Computed values

1. the second intermediate in the aqueous cleavage of the Al-P bond of Al(OH)2(H2O)-PH2 (a cluster model of AlP) by HBr, 3 further explicit waters, etchant at 1 mol/L, its parts already together, a path on which the metal first binds the new group; at this point: with the bond whole and a new group other than water on the metal: B3LYP-D4/C-PCM Al-P distance (bond to the leaving group) 2.658 Å, Al-Br distance (new bond) 2.384 Å, angle between the new bond and the bond to the leaving group 88 degrees
2. intermediate 3 for the H3PO4-mediated scission of the Al–P bond in Al(OH)2(H2O)–PH2 (model cluster for AlP) in water, 3 further explicit waters, etchant at 1 mol/L, a path on which the metal first binds the new group; at this point: with the bond whole and a new group other than water on the metal: B3LYP-D4/C-PCM Al-P distance (bond to the leaving group) 2.738 Å